DFT results

- clean GaAs(111)B-(2×2) surface, neutral Sn atom on Ga's site, 1.66 nm² cell: rev-vdW-DF2//r2SCAN+rVV10 (remark: r2SCAN+rVV10 missed its lab check) segregation energy from the sixth atomic layer to the second atomic layer (negative if favourable) -0.23 eV, segregation energy from the sixth atomic layer to the fourth atomic layer (negative if favourable) -0.07 eV